Calculated properties

Formula  Symmetry  System  Method  Trap level Et − Ev (+2/0) [eV]  Trap depth Ec − Et (+2/0) [eV]
SrSnV2O8  C2/c  Sn on Sr's site  HSE  2.41  2.44